Calculated properties

Formula  Symmetry  System  experiment  Functional  Remark  Result
InZn3AgS5  P1  at 2 GPa  -  r²SCAN  -  lattice constant a 6.381 Å; lattice constant b 6.723 Å; lattice constant c 10.29 Å; density 4.606 g/cm³; mean distance to the nearest neighbour 2.339 Å; shortest distance from In to its first shell of neighbours 2.441 Å
CaSrS2  R-3m  -  -  PBEsol+D3  -  volume 24 Å³ per atom
lithium potassium tungstate  I-4  -  -  r²SCAN  -  energy of formation -2.4 eV per atom
ZnRhIrTa  I-4m2  -  -  PET-OMat-S (machine-learned potential)  -  lowest optical phonon at the zone centre (negative if imaginary) 122.1 cm⁻¹
TaNb3Co4Si4  P-43m  -  -  PBEsol  -  mean electron mass 0.21 electron masses
Be4CdTe5  I-4m2  +1.6% uniaxial strain along [001], other dimensions held  -  HISS  -  calculated smallest direct gap 2.813 eV; energy relative to the unstrained cell 1.915 meV/atom; uniaxial stress, positive in tension 1.559 GPa
R-niobia  -  -  highest zone-centre phonon 995 cm⁻¹ (N, 298 K)  HSE06  without LO-TO splitting  top optical phonon 843 cm⁻¹
Rh9V2Ti  P-3m1  -  -  MS-PBEl  -  volume 14 Å³ per atom